Computed values

1. zero-bias junction of FE HfO2(001) (Pca2_1) with N-terminated VN(111) on both sides, monodomain film of 8 cation layers, rocksalt VN electrodes strained to the film lattice, sharp interfaces, P relative to cubic fluorite: LDA on r2SCAN+rVV10 geometries (remark: the same calculation in HSE06 missed its lab check; an electrode reconstructed) electron Schottky barrier height with polarization pointing away from the interface 2.20 eV, electron SBH at the interface on the head side of the polarization vector 3.61 eV, E_F − E_V at the interface that the polarisation points away from 2.21 eV, p-type SBH (polarization into the interface) 0.80 eV
2. Ru(0001) (clean surface), reaction Ru(PhEt)(Et-chd) → Ru(PhEt)* + Et-chd* (Ru(PhEt)(Et-chd) = (1-ethyl-1,4-cyclohexadiene)(ethylbenzene)ruthenium) at a full inhibitor layer of acetylacetone (enol) (bound by Hacac → C5H7O2* + ½ H2; 2.5 per nm²), cell footprint 1.57 nm², gas pressure set to 10 Pa: transition-state theory on r2SCAN+rVV10 (remark: not checked against measurements; from a constrained structure, not a true saddle; the final products' energy is unknown; the inhibitors move aside, over an unknown barrier; with estimated vibrations) log10 of the net turnover frequency in s⁻¹ at 150 °C, neglecting competing reactions -36.8, log10 of the net turnover frequency in s⁻¹ at 250 °C, neglecting competing reactions -29.8, log10 of the net turnover frequency in s⁻¹ at 350 °C, neglecting competing reactions -25.0
3. Ga vacancy near the interface of Al2O3 on GaN(0001), interface 1: Ga-polar GaN(0001) against Al2O3, site 3.4 Å into GaN with 4 N neighbours: HSE06 (remark: one site in one model; a metastable level; not converged with the cell's size; this method missed its lab check; includes rebonding) optical (vertical) defect level for charge -2 → -3, referenced to the valence band edge of GaN 2.97 eV, E(q = -3, geometry of q = -2) − E(q = -3, relaxed geometry) 1.37 eV, optical (vertical) defect level for charge -3 → -2, referenced to the valence band edge of GaN 1.56 eV, E(q = -2, geometry of q = -3) − E(q = -2, relaxed geometry) 0.05 eV, mass-weighted atomic displacement on charge capture or emission, ΔQ (-2/-3) 6.3 amu^½ Å
4. 4H-SiC in P63mc, P on Si's site next to interstitial H, 4H polytype, charge 0, Cs symmetry, local vibrational mode: the highest of 5: r²SCAN KE(defect H)/KE(mode) 0.96, polar angle θ of the displacement relative to c (defect H) 68 °
5. Al_ad on Ca-terminated C15-Al2Ca(111), outermost atoms shifted to the lowest-energy configuration found without enlarging the as-cut cell: GGA-PBEsol (remark: not checked against measurements; this form of the face wouldn't be stable in equilibrium) effective formation energy (stoichiometric bulk reference, 300 °C) 1.11 eV
6. chlorinated monoclinic HfO2(-111), with 2.3 terminal Cl and 6.9 bridging Cl per nm², surface Hf atom (bonded to 4 O and 3 Cl; 2.1 Å below the surface's top heavy atom; one of 3 alike): r2SCAN ΔSCF on r2SCAN+rVV10 geometries (remark: its lab check passed, but had no case like this; less sure for a transition metal in a compound) XPS chemical shift of Hf 4f7/2 from the substrate component 0.15 eV, Hf 4f7/2 CLS in the initial-state approximation, relative to the substrate peak 0.12 eV, final-state relaxation term in BE(Hf 4f7/2) − BE(substrate Hf 4f7/2) 0.03 eV
7. amorphous oxide with a metal composition of In:Ga:Zn = 5:1:3, O atom (neighbours In at 2.10 Å (which has 5 O), In at 2.12 Å (6 O), Zn at 2.13 Å (5 O), In at 2.14 Å (6 O)), melt-quench model no. 4, without defects, 1 eV smearing, energy calibration from the experimental ZnO peak position: r2SCAN with a full core hole (remark: not checked against measurements; a learned potential made the glass) maximum cross-section σ_max of the 1st of 2 O K-edge absorption peaks 1.10 Mb, cross section at the 2nd of 2 maxima in the O K-edge NEXAFS 0.83 Mb
8. dissociation of cyclo[C(CO)CHCHCHCH]* into cyclo[CCHCHCHCH]* and CO* on Rh(211): harmonic transition-state theory on rev-vdW-DF2 (remark: this method missed its lab check on barriers) log10(k_1/s⁻¹), forward step, T = 200 °C 6.5, log10(k_1/s⁻¹), forward step, T = 300 °C 7.8, log10(k_1/s⁻¹), forward step, T = 400 °C 8.7, log10 of the reverse rate constant in s⁻¹ at 300 °C, per site at unit coverages 0.1, log10 of the reactive sticking coefficient at 300 °C 0.0
9. tetragonal Al3Zr, structure optimized with r2SCAN: LAK + Boltzmann transport with a constant relaxation time (remark: the same calculation in r2SCAN missed its lab check on Hall coefficients for a constant mean free path; a component's sign depends on the scattering that is assumed) ordinary low-field Hall coefficient R_H for B ∥ a at 295 K (negative for electrons) -5.11 ×10⁻¹⁰ m³/C, ordinary Hall resistivity per unit field ρ_H/B at 295 K for weak B along c (negative for electron-like conduction) -0.965 ×10⁻¹⁰ m³/C, directionally averaged low-field Hall coefficient R_0 at T = 295 K -3.73 ×10⁻¹⁰ m³/C
10. non-crystalline In-Ga oxide of metal composition In:Ga = 1:5, O atom (bonded to 3 Ga; 3.85 Å from the defect) (the lower in coupling of 2 such) at interstitial H (charge +1; as a hydroxyl; nearest metals Ga at 2.4 Å, Ga at 2.6 Å, In at 2.7 Å, Ga at 2.9 Å and Ga at 3.6 Å): HSE06 on r2SCAN geometries (remark: such values missed their lab check; a learned potential made the glass) ¹⁷O QCC (C_Q) 4.84 MHz
11. amorphous InGaZnO4 quenched at 3 K/ps, O atom (neighbours Ga at 1.83 Å (which has 5 O), Zn at 2.03 Å (4 O), In at 2.14 Å (6 O), In at 2.25 Å (5 O); 3.19 Å from the defect) at an O vacancy (charge 0; the missing O was bonded to 2 In and 1 Ga; nearest metals Ga at 1.6 Å, In at 1.8 Å, In at 2.4 Å, Ga at 3.3 Å and Zn at 3.4 Å), 1 eV broadening, energies calibrated against the measured ZnO peak: LAK with a full core hole on r2SCAN geometries (remark: such values missed their lab check; a learned potential made the glass) O K-edge onset energy (σ = 0.25 Mb) 532.26 eV, center of gravity of the O K-edge absorption from 528 to 548 eV 538.77 eV, location of the 1st of 2 maxima in the O K-edge absorption cross-section 534.9 eV, absorption peak position E_peak at the O K edge (peak 2 of 2) 540.4 eV
12. substitutional Mg on one Si site 0.5 Å below the Si-terminated (112) surface of tetragonal MoSi2: BEEF-vdW on rescaled rev-vdW-DF2 geometries (remark: the same calculation in rev-vdW-DF2 missed its lab check on pure metals) E_sub (Mg replacing Si, solid Mg and Si as references) -0.02 eV, ΔE_seg (this site minus the equivalent site at 4.4 Å depth) -1.50 eV